r²SCAN, against HSE06's band edges gives interstitial Zn in β-MgMoO4 (C2/m) a defect's donor level, below the conduction-band bottom of 1.25 eV, a defect's acceptor level, above the valence-band top of 5.10 eV and a defect's deepest level, from the nearer band edge of 2.04 eV.
r²SCANh predicts that ordered Sr3Zr0.125Ti0.875O5 (#119) has an energy of formation of -3.19 eV per atom.